Simulation summary

Crystal & Symmetry & System & Functional & Result \\
\hline
rhombohedral Ir$_3$NiSi$_4$ & No. 146 & - & PET-OMat-S (machine-learned potential) & lowest zone-center optical phonon frequency (negative if imaginary) 92.06 cm^-1 \\
D03 Ni$_3$Sb & - & - & PET-OMat-S (machine-learned potential) & lowest zone-center optical phonon frequency (negative if imaginary) 160.5 cm^-1 \\
orthorhombic Mg$_6$SeTe$_5$ & No. 65 & +2.4% (001) biaxial strain & MACE-MPA-0 (machine-learned potential) & lowest zone-center optical phonon frequency (negative if imaginary) -110.5 cm^-1 \\
Sc2ZnSiO6 & P-6m2 & - & rigid-ion Morse (force field) & lowest zone-center optical phonon frequency (negative if imaginary) -66.13 cm^-1 \\
hexagonal ordered W$_{0.25}$Mo$_{0.75}$S$_2$ & No. 187 & -0.8% (0001) biaxial strain & rVV10 & lowest zone-center optical phonon frequency (negative if imaginary) 18.66 cm^-1 \\
trigonal SbBP$_2$ & No. 156 & - & PET-MAD-S 1.6 (machine-learned potential) & lowest zone-center optical phonon frequency (negative if imaginary) 71.06 cm^-1 \\
fluorite-type CoSi$_2$ & - & -4.5% biaxial strain in (001), no Poisson relaxation & PET-OMat-S (machine-learned potential) & lowest zone-center optical phonon frequency (negative if imaginary) 340.7 cm^-1 \\
cubic ordered Ba$_{0.75}$Sr$_{0.25}$Te & No. 221 & - & DFT-r2SCAN & lowest zone-center optical phonon frequency (negative if imaginary) 44.49 cm^-1 \\
Ga2Al2AsSb3 & R3m & -2.25% uniaxial strain along [0001] & DFT-PBEsol & lowest zone-center optical phonon frequency (negative if imaginary) 35.56 cm^-1 \\
trigonal Hf$_3$SSe$_5$ & No. 156 & at a pressure of 2 GPa & PBE+D3(BJ) & lowest zone-center optical phonon frequency (negative if imaginary) 25.88 cm^-1 \\
monoclinic ZrMo$_5$N$_6$ & No. 12 & - & PET-OMAD-S (machine-learned potential) & lowest zone-center optical phonon frequency (negative if imaginary) 142.3 cm^-1 \\
Al5P2As3 & R3m & +1% biaxial strain in the (0001) plane, other dimensions held & DFT-PBE & lowest zone-center optical phonon frequency (negative if imaginary) 55.20 cm^-1; direction-averaged optical dielectric constant 9.033; mean long-wavelength refractive index 3.006 \\
hexagonal MoSiC$_2$ & No. 186 & -2% (0001) biaxial strain & DFT-PBE & lowest zone-center optical phonon frequency (negative if imaginary) 77.95 cm^-1 \\
tetragonal MgScS$_2$I & No. 119 & - & PET-MAD-S 1.6 (machine-learned potential) & lowest zone-center optical phonon frequency (negative if imaginary) 60.27 cm^-1 \\
cubic CoAl$_2$O$_4$ & No. 227 & - & PET-OMat-S (machine-learned potential) & lowest zone-center optical phonon frequency (negative if imaginary) 180.7 cm^-1 \\
rutile TiO$_2$ & - & -1.5% (001) biaxial strain & DFT-PBEsol & lowest zone-center optical phonon frequency (negative if imaginary) 92.15 cm^-1 \\
Cd4 S1 Se1 Te2 & #160 & - & Stillinger-Weber (force field) & lowest zone-center optical phonon frequency (negative if imaginary) 41.76 cm^-1 \\
β-Si$_3$N$_4$ & - & - & DFT (LDA) & lowest zone-center optical phonon frequency (negative if imaginary) 176.1 cm^-1 \\
orthorhombic SnGe$_2$SiO$_8$ & No. 65 & -0.5% [100] uniaxial strain & DFT-PBEsol & lowest zone-center optical phonon frequency (negative if imaginary) 146.8 cm^-1; direction-averaged optical dielectric constant 4.231; mean long-wavelength refractive index 2.057 \\
monoclinic SnAl$_6$ & No. 12 & - & PET-OMat-S (machine-learned potential) & lowest zone-center optical phonon frequency (negative if imaginary) 32.73 cm^-1 \\
cubic BaSnO3 & Pm-3m & started as P4mm & DFT-PBEsol & lowest zone-center optical phonon frequency (negative if imaginary) 126.3 cm^-1 \\
trigonal Fe$_3$Co$_2$Pt & No. 164 & - & EAM (force field) & lowest zone-center optical phonon frequency (negative if imaginary) 121.0 cm^-1 \\
orthorhombic Mg$_2$Cd$_2$SeTe$_3$ & No. 38 & - & DFT-PBE & lowest zone-center optical phonon frequency (negative if imaginary) 30.29 cm^-1 \\
hexagonal SnMoS$_4$ & No. 187 & - & DFT (LDA) & lowest zone-center optical phonon frequency (negative if imaginary) 38.10 cm^-1 \\
trigonal AuGaS$_2$ & No. 156 & - & PET-MAD-S 1.6 (machine-learned potential) & lowest zone-center optical phonon frequency (negative if imaginary) -43.74 cm^-1 \\
Cu2InGaO4 & C2/m & at 7.5 GPa & DFT-PBEsol & lowest zone-center optical phonon frequency (negative if imaginary) 97.12 cm^-1 \\
tetragonal BiCuSeO & No. 129 & -3% biaxial strain in (110), no Poisson relaxation & vdW-DF & lowest zone-center optical phonon frequency (negative if imaginary) 49.05 cm^-1 \\
orthorhombic Mo$_2$C & - & at a pressure of 5 GPa & CHGNet 0.3.0 (machine-learned potential) & lowest zone-center optical phonon frequency (negative if imaginary) 79.12 cm^-1 \\
hexagonal MoTe$_2$ & - & +1% [11$\bar{2}$0] uniaxial strain & rev-vdW-DF2 & lowest zone-center optical phonon frequency (negative if imaginary) 24.43 cm^-1 \\
trigonal ZnSiCS & No. 156 & in the unit cell of CdSiCS & MACE-MPA-0 (machine-learned potential) & lowest zone-center optical phonon frequency (negative if imaginary) 112.0 cm^-1 \\
w-InN & - & - & PET-OMat-S (machine-learned potential) & lowest zone-center optical phonon frequency (negative if imaginary) 88.04 cm^-1 \\
rhombohedral YPt$_3$B & No. 166 & - & PET-OMat-S (machine-learned potential) & lowest zone-center optical phonon frequency (negative if imaginary) -135.3 cm^-1 \\